DFT (r2SCAN) predicts that an H atom (neighbours In at 2.08 Å (which has 4 O), In at 2.13 Å (5 O), In at 2.15 Å (5 O); nearest O at 2.58 and 2.73 Å) at an O vacancy holding one H (charge 0; as H on metal; the missing O was bonded to 3 In; nearest metals In at 2.0 Å, In at 2.0 Å, In at 2.3 Å, Zn at 2.8 Å and Zn at 3.0 Å) in amorphous multicomponent oxide with In, Ga and Zn cations in a mole ratio of 4:2:3 (remark: a learned potential made the glass; it may ionize in a larger cell; this form is never the stable one in HSE06) has a l = 0 component of the spin population in the atom's PAW augmentation sphere of 0.037 electrons.
LAK on r2SCAN geometries gives an In atom (neighbours O at 2.11, 2.11, 2.13, 2.17, 2.27 and 2.37 Å; nearest metal In at 3.16 Å; 4.71 Å from the defect) at an O vacancy holding one H (charge 0; as H on metal; the missing O was bonded to 2 In and 1 Ga; nearest metals Ga at 2.0 Å, In at 2.0 Å, In at 2.1 Å, In at 3.7 Å and Ga at 3.7 Å) in amorphous oxide of In and Ga in the atomic ratio 1:1 (remark: a learned potential made the glass; it may ionize in a larger cell; this form is never the stable one in HSE06) a l = 0 component of the spin population in the atom's PAW augmentation sphere of 0.005 electrons, a n$_p$↑ − n$_p$↓ within the atomic PAW sphere of 0.001 electrons and a d spin density integrated over the atom's PAW sphere of 0.001 electrons.
DFT (r2SCAN) gives an In atom (neighbours O at 2.09, 2.15, 2.17 and 2.19 Å; nearest metal Zn at 2.97 Å; 2.38 Å from the defect) at an O vacancy holding one H (charge 0; as H on metal; the missing O was bonded to 1 In, 1 Ga and 2 Zn; nearest metals Ga at 1.8 Å, Zn at 1.9 Å, Zn at 2.2 Å, In at 2.4 Å and Zn at 3.4 Å) in a-InGaZnO$_4$ (cooling rate 270 K/ps) (remark: a learned potential made the glass; it may ionize in a larger cell; this form is never the stable one in HSE06) a l = 0 component of the spin population in the atom's PAW augmentation sphere of 0.046 electrons, a n$_p$↑ − n$_p$↓ within the atomic PAW sphere of 0.028 electrons and a d spin density integrated over the atom's PAW sphere of 0.009 electrons.
DFT (r2SCAN) gives a Zn atom (neighbours O at 1.93, 1.96 and 2.03 Å; H at 1.75 Å; nearest metal Ga at 2.89 Å; 1.75 Å from the defect) at an O vacancy with one H 2.2 Å away (charge 0; as H on metal; the missing O was bonded to 2 In and 1 Ga; the metals nearest to the vacant site are In at 1.7 Å, Ga at 1.9 Å, In at 2.9 Å, Zn at 3.2 Å and In at 3.4 Å) in amorphous multicomponent oxide with In, Ga and Zn cations in a mole ratio of 3:1:1 (remark: a learned potential made the glass; it may ionize in a larger cell; this form is never the stable one in HSE06) a l = 0 component of the spin population in the atom's PAW augmentation sphere of 0.012 electrons, a n$_p$↑ − n$_p$↓ within the atomic PAW sphere of 0.020 electrons and a d spin density integrated over the atom's PAW sphere of 0.011 electrons.
LAK on r2SCAN geometries gives a Ga atom (neighbours O at 1.85, 1.87 and 1.89 Å; nearest metal Zn at 2.87 Å; 1.76 Å from the defect) with the most spin in its sphere at an O vacancy with one H 2.5 Å away (charge 0; as H on metal; the missing O was bonded to 1 In, 1 Ga and 2 Zn; the metals nearest to the vacant site are Ga at 1.8 Å, Zn at 2.1 Å, In at 2.4 Å, Zn at 2.5 Å and Ga at 3.3 Å) in amorphous multicomponent oxide with In, Ga and Zn cations in a mole ratio of 1:1:4 (remark: a learned potential made the glass; this form is never the stable one in HSE06) a l = 0 component of the spin population in the atom's PAW augmentation sphere of 0.093 electrons, a n$_p$↑ − n$_p$↓ within the atomic PAW sphere of 0.104 electrons and a d spin density integrated over the atom's PAW sphere of 0.006 electrons.
LAK on r2SCAN geometries predicts that an H atom (neighbours In at 1.84 Å (which has 4 O), In at 2.05 Å (5 O), Ga at 2.19 Å (3 O); nearest O at 2.64 and 2.72 Å) at an O vacancy holding one H (charge 0; as H on metal; the missing O was bonded to 2 In and 2 Ga; nearest metals Ga at 1.8 Å, In at 2.0 Å, In at 2.3 Å, Ga at 2.5 Å and Ga at 3.7 Å) in amorphous oxide of In and Ga in the atomic ratio 1:2 (remark: a learned potential made the glass; it may ionize in a larger cell; this form is never the stable one in HSE06) has a l = 0 component of the spin population in the atom's PAW augmentation sphere of 0.016 electrons.
HSE06 on r2SCAN geometries predicts that an H atom (neighbours Ga at 1.65 Å (which has 4 O), In at 2.38 Å (3 O); nearest O at 2.71 and 2.73 Å) at an O vacancy holding one H (charge 0; as H on metal; the missing O was bonded to 2 In and 1 Ga; nearest metals Ga at 1.8 Å, In at 2.4 Å, In at 2.5 Å, Ga at 3.1 Å and Zn at 3.2 Å) in amorphous multicomponent oxide with In, Ga and Zn cations in a mole ratio of 3:1:2 (remark: a learned potential made the glass; it may ionize in a larger cell; this form is never the stable one in HSE06) has a l = 0 component of the spin population in the atom's PAW augmentation sphere of 0.023 electrons.
LAK on r2SCAN geometries predicts that an In atom (neighbours O at 2.06, 2.12 and 2.28 Å; nearest metal Ga at 2.80 Å; 1.72 Å from the defect) at an O vacancy with one H 3.0 Å away (charge 0; as a hydroxyl; the missing O was bonded to 1 In and 2 Ga; the metals nearest to the vacant site are Ga at 1.4 Å, In at 1.7 Å, Ga at 1.7 Å, Ga at 3.3 Å and Ga at 3.4 Å) in amorphous multicomponent oxide with In, Ga and Zn cations in a mole ratio of 1:4:1 (remark: a learned potential made the glass; it may ionize in a larger cell) has a l = 0 component of the spin population in the atom's PAW augmentation sphere of 0.128 electrons, a n$_p$↑ − n$_p$↓ within the atomic PAW sphere of 0.044 electrons and a d spin density integrated over the atom's PAW sphere of -0.005 electrons.